| crystal | symmetry | case | theory | remark | calculated lowest direct band-gap energy E_dir [eV] |
|---|---|---|---|---|---|
| ordered WS0.5Se0.5Te | P3m1 | -1.5% biaxial strain in the (0001) plane | GW (G0W0@PBE) | - | 1.622 |
| Ga2InLuO6 | R3 | - | PBEsol | doubtful | 2.640 |